{"formula": "Mo(110), with half a layer of O in threefold hollows (2×1)", "case": "surface Mo atom (bonded to 2 O and 10 Mo, and to O of the adsorbate; 1.1 Å below the adsorbate-free surface's top heavy atom) beside intact adsorbed EtOH, coverage 0.89 per nm²", "xc": "r2SCAN ΔSCF on r2SCAN+rVV10 geometries", "Mo 3d5/2 binding energy (referenced to the Fermi level, calibrated to one measured line) [eV]": 228.37, "Mo 3d5/2 relative binding energy (substrate line set to zero) [eV]": 0.48, "ΔBE_initial(Mo 3d5/2) vs. substrate peak [eV]": 0.55, "final-state component of the Mo 3d5/2 CLS (referenced to the substrate line) [eV]": -0.07}
{"formula": "clean Si(100)-p(2×2) with buckled dimers", "case": "Mo atom (in C5MoO5; bonded to 5 C, and to Si of the surface) of reacted Mo(CO)6 (split into C5MoO5 (on Si) and CO (on Si)), surface coverage 0.85 nm⁻²", "xc": "PBEsol ΔSCF on r2SCAN+rVV10 geometries", "remark": "its lab check passed, but had no case like this; its calibration, in a metal, may not carry over; other products may be lower; less sure for a transition metal in a compound", "Mo 3d5/2 binding energy (referenced to the vacuum level of the adsorbate-free surface, calibrated to one measured line) [eV]": 233.20}